Simulation summary

Calculations on B2 PdCu (at 10 GPa) with DFT-PBEsol (remark: doubtful) yield a density of states within about 0.2 eV of the Fermi level of 0.672 states/eV per atom. Calculations on Ti2CGe MAX phase in P63/mmc, No. 194 (+2% biaxial strain in the (0001) plane) with DFT-PBE yield a density of states within about 0.2 eV of the Fermi level of 0.407 states/eV per atom. As measured, unstrained Cu (Fm-3m) has a plasma energy of 8.76 eV (Drude fit to optical data), a plasma energy of 9.3 eV (bulk) and a plasma energy of 8.4 eV (300 K, infrared Drude fit). With DFT (r2SCAN), we obtain for fcc Cu (+0.75% biaxial strain in the (001) plane) a density of states within about 0.2 eV of the Fermi level of 0.285 states/eV per atom, a mean Fermi velocity of 11.40 10⁵ m/s, a Drude plasma energy (mean over directions) of 9.263 eV, a Drude plasma energy (in the basal plane) of 9.270 eV, a Drude plasma energy (along c) of 9.249 eV and a resistivity times mean free path, ρλ (mean over directions) of 6.591 10⁻¹⁶ Ω m². Calculations on C15 YRh2 with r2SCAN+SOC yield a density of states within about 0.2 eV of the Fermi level of 0.544 states/eV per atom. Calculations on fcc Ca with DFT-PBEsol yield a density of states within about 0.2 eV of the Fermi level of 1.291 states/eV per atom, a mean Fermi velocity of 3.660 10⁵ m/s, a Drude plasma energy (mean over directions) of 4.109 eV and a resistivity times mean free path, ρλ (mean over directions) of 11.81 10⁻¹⁶ Ω m². With DFT-PBEsol, we obtain for rhombohedral AgInSe2 in R-3m, No. 166 a density of states within about 0.2 eV of the Fermi level of 0.339 states/eV per atom, a mean Fermi velocity of 4.726 10⁵ m/s, a shear modulus (Hill average) of 19.47 GPa, a Young's modulus (Hill average) of 53.73 GPa, an elastic constant C11 of 112.9 GPa and an elastic constant C12 of 55.76 GPa. With DFT-PBE, we obtain for Ti2CGa in P63/mmc (on the lattice of Ti2CSn) a density of states within about 0.2 eV of the Fermi level of 0.352 states/eV per atom. Calculations on cubic TiC (+1.6% biaxial strain in the (001) plane) with optB88-vdW yield a density of states within about 0.2 eV of the Fermi level of 0.148 states/eV per atom, a Drude plasma energy (mean over directions) of 3.499 eV, a Drude plasma energy (in the basal plane) of 3.519 eV, a Drude plasma energy (along c) of 3.459 eV, a resistivity times mean free path, ρλ (mean over directions) of 24.36 10⁻¹⁶ Ω m² and a resistivity times mean free path, ρλ (in the basal plane) of 24.01 10⁻¹⁶ Ω m². With DFT (r2SCAN), we obtain for cubic HfC in Fm-3m, No. 225 (on the lattice of TiC) a density of states within about 0.2 eV of the Fermi level of 0.114 states/eV per atom. With DFT-PBEsol, we obtain for cubic YAuPb in F-43m, No. 216 a density of states within about 0.2 eV of the Fermi level of 0.081 states/eV per atom, a shear modulus (Hill average) of 38.05 GPa, a Young's modulus (Hill average) of 98.80 GPa, an elastic constant C11 of 125.6 GPa, an elastic constant C12 of 59.66 GPa and an elastic constant C44 of 41.88 GPa. Calculations on hexagonal CrPb2 in P6222, No. 180 with DFT (LDA) yield a density of states within about 0.2 eV of the Fermi level of 0.680 states/eV per atom, a spin polarisation near the Fermi level of -6.82 % and a largest spin moment on one atom of 3.834 μB. Calculations on antiperovskite Ni3CdN (+3% biaxial strain in the (001) plane) with AM05 yield a density of states within about 0.2 eV of the Fermi level of 0.685 states/eV per atom, an energy relative to the unstrained cell of 19.68 meV/atom and a mean in-plane stress, positive in tension of 9.014 GPa.